Computed values

* H adsorbed on Si/Ti-terminated Ti$_5$Si$_3$(0001), 2.1 × 10¹⁴ H atoms/cm², lowest-energy position: BEEF-vdW on rescaled rev-vdW-DF2 geometries (remark: the same calculation in rev-vdW-DF2 missed its lab check on pure metals) ΔE_H = E(H*) − E(*) − ½ E(H$_2$, gas) -1.20 eV
* N_O defect near the interface between amorphous SiO$_2$ and the amorphous InGaZnO$_4$ beneath it, 2.5 Å deep in the a-InGaZnO$_4$ layer measured from interface 1, bonded to 1 Ga, 1 In and 1 Zn: HISS (remark: one site in one model; includes a wider rearrangement of the stack; not converged with the cell's size; an unsure charge correction; its depth differs with its charge; the same calculation in HSE06 missed its lab check) (+5/+2) charge transition level above the a-InGaZnO$_4$ VBM 2.12 eV
* Ag adatom on Hf(0001): transition-state theory on r2SCAN+rVV10 with PBEsol's prefactor (remark: this method missed its lab check on barriers; the slab's magnetism may be an artefact; only a scale, as the barrier is under 3 kT) site-to-site jump frequency per path along the easiest direction at 250 °C 1.2e+11 s⁻¹, site-to-site jump frequency per path along the easiest direction at 400 °C 2e+11 s⁻¹
* amorphous In-Ga-Zn oxide (In:Ga:Zn = 1:1:4), In atom (bonded to 5 O; 3.93 Å from the defect) at an O vacancy with one H 4.2 Å away (charge -1; as H on metal; the missing O was bonded to 1 In and 3 Zn; the metals nearest to the vacant site are Ga at 1.5 Å, In at 1.8 Å, Zn at 2.5 Å, Zn at 2.6 Å and Zn at 3.3 Å): r²SCAN (remark: not checked against measurements; a learned potential made the glass; metals trap two of the electrons, and in HSE06 such forms are almost never as stable as charge +1; without the cell's charged background, about 0.2 eV higher per unit of positive charge; with the core hole its sign may differ) initial-state In 1s core-level binding energy shift relative to the In average in the defect-free film -0.11 eV, In 1s binding energy shift in the initial-state approximation, relative to the same atom without the defect -0.18 eV
* gaseous Te(tBu)Cl⁻, doublet, anion of: (tert-butyl)chlorotellurium: ωB97X-D3(BJ) q$_{Hirshfeld}$(Te) -0.16 e, q$_{Hirshfeld}$(tBu) -0.28 e, q$_{Hirshfeld}$(Cl) -0.56 e, unpaired spin population on tellurium from Hirshfeld analysis 0.71, Hirshfeld α−β population summed over the C(CH3)3 ligand 0.06, unpaired spin population on chlorine from Hirshfeld analysis 0.23
* β-Si$_3$N$_4$(0001) functionalized with 6.0 NH$_2$ and 6.0 NH per square nanometer, reaction N-Si(NCO)3* + NH3 → N-Si(NCO)2(NH2)* + HNCO (co-reactant's ligand exchange; following N-H* + Si(NCO)4 → N-Si(NCO)3* + HNCO; the grafted Si is bonded to one NH of the surface), cell area 1.50 nm²: r2SCAN+rVV10 (remark: this method missed its lab check on barriers; a higher saddle may lie on the way; other bonds change too) maximum rise in energy from any state to a later one on the full reaction and desorption profile 0.82 eV
* the reaction Si2Cl6* → 2 SiCl3* on Si-terminated tetragonal MoSi2(112) precovered with 3.2 PF3 per nm², 1.24 nm² cell: r2SCAN+rVV10//rev-vdW-DF2 (remark: the same calculation in rev-vdW-DF2 missed its lab check on clean surfaces' barriers; a lower path may have been missed; only an estimate, as no saddle converged) apparent activation energy relative to the gas-phase reactant -0.14 eV
* α-cristobalite SiO$_2$(101) with a single-silanol density of 4.9 nm⁻², band of the Si-O stretch of OH bonded to Si (mixed with the bend of OH bonded to Si; motion of the slab's own bonds; 5 modes per cell) at the reacting site before the step O-SiMe3* + MoO2Cl2 → O-MoO2Cl* + SiMe3Cl (earlier: SiMe3(NMe2) binds at O-H and loses NMe2 as HNMe2), 1.6 nm² surface cell: r2SCAN+rVV10 (remark: such values missed their lab check in r2SCAN+rVV10) harmonic band position averaged over modes with intensities as weights 920 cm^-1, ν̃_harm with H replaced by ²H 902 cm^-1
* amorphous gallium-zinc oxide (5:1 Ga:Zn), O atom (bonded to 3 Ga; 3.03 Å from the defect) at an O vacancy (charge 0; the missing O was bonded to 3 Ga; nearest metals Ga at 1.5 Å, Ga at 1.8 Å, Ga at 2.4 Å, Zn at 3.2 Å and Ga at 3.5 Å): r²SCAN (remark: not checked against measurements; a learned potential made the glass; with the core hole its sign may differ) initial-state O 1s core-level binding energy shift relative to the O average in the defect-free film 0.19 eV, O 1s binding energy shift in the initial-state approximation, relative to the same atom without the defect -0.21 eV
* ZB GaAs, Te incorporated on the As sublattice next to antisite Ga on the As sublattice (TeAs–GaAs), charge 0, spin 1/2, about Cs symmetry, nucleus: Ga with 4 As at 2.46 Å, 6.18 Å from the atom with the most spin: DD-PBE0 on HSE06 geometries ∫(ρ↑ − ρ↓) dV over the atom's Voronoi cell 0.022 electrons
* O vacancy near the SiO$_2$/polar-GaN interfaces, 3.0 Å into the amorphous SiO2 from interface 1, the Ga face, (0001), of GaN against SiO2, total charge +1, reaction: Si-H-Si → Si-Si + H on a nearby anion: r2SCAN + transition-state theory with a kT/h prefactor (remark: one path at one site in one model; the products have a lower arrangement; not checked against measurements) log10 of the ZPE-corrected reverse rate constant in s⁻¹ at 125 °C -5.2, log10 of the ZPE-corrected reverse rate constant in s⁻¹ at 400 °C 2.5
* Pca2₁ HfO$_2$ with 12.5% Tb on cation sites, compensated by vacancies on 3.12% of O sites, zero stress, single Hf$_{28}$Tb$_4$O$_{62}$ SQS, lowest-energy unconstrained switching path found, 32 f.u. reversed: r2SCAN+rVV10 (remark: 4f levels left out) transition-state cell volume normalized per cation site 33.96 Å³, calculated band gap (at the transition state) 4.5 eV